Formula	Symmetry	Case	Theory	Remark	Result
Mg4HgPbSe4Te2	Cm, #8	-	r²SCAN	doubtful: two programs disagree under PBEsol	hole effective mass m_h* harmonically averaged over directions 1.028 m_e
Sc2ZrCoCu2Al3	Amm2, #38	-	HSE	-	mean atomic volume 16.4 Å³/atom
Ba2Cu4SnGe3	P-4m2, #115	-	HSE	-	density of states N(E) averaged over approximately E_F ± 0.4 eV 0.420 states/eV per atom
Mg3YSc3	P63/m	(0001) surface, 7.8 Å film	HSE03	-	computed bandgap 0.00 eV